Computed values

* AlB3N4 (Imm2), at a pressure of 1.5 GPa: GFN1-xTB (tight binding) (remark: doubtful: it relaxed to a cell whose proportions differ from the given one's by over 8%) volume per atom 10.5 Å3/atom
* Ca3SiSe (Imma), -2% biaxial strain in the (001) plane: DFT-PBEsol volume per atom 29.2 Å3/atom
* CoPdGe2 (P21): DFT-PBE volume per atom 14.9 Å3/atom
* ordered In0.5Ga0.5As0.5Sb0.5 (R3m): DFT-r2SCAN volume per atom 28.9 Å3/atom